PBEsol on HSE06 geometries gives Sb_Hf in HfSiO4 in No. 141 (charge -2, spin 1/2, about D2d symmetry, nucleus: Sb with 4 O at 2.25 Å, part of the defect and with the most spin) (remark: this charge is never the stable one; the isotropic part lacks core polarization; in a test radical the isotropic part was over 25% off the all-electron value) an isotropic part of the ¹²¹Sb hyperfine tensor of -343 MHz and an axial component (A∥ − A_iso)/2 of the antimony-121 hyperfine tensor of 508 MHz.